First-principles data

Compound	Symmetry	System	Functional	Remark	ΔEf [eV]
Al₂Y₆N	Fm3̄m	V(N)⁰, 36-atom cell, from the pure elements	HSE	doubtful: it includes the strain energy of another functional's geometry	4.1
BaFeS2O8	P-3	neutral Fe interstitial, 36-atom cell, from the pure elements	r2SCAN+rVV10	doubtful: it includes the strain energy of another functional's geometry	2.5
In₃P₂Sb	P3m1	Pᵢ⁰, 48-atom cell, from the pure elements	r2SCAN+D4	-	2.7
ordered Sn₀.₀₆₂₅Si₀.₄₃₇₅Ge₀.₅	Pmm2	V(Si)⁰ (site 3 of 5), 32-atom cell, from the pure elements	HSE	doubtful: it includes the strain energy of another functional's geometry	3.0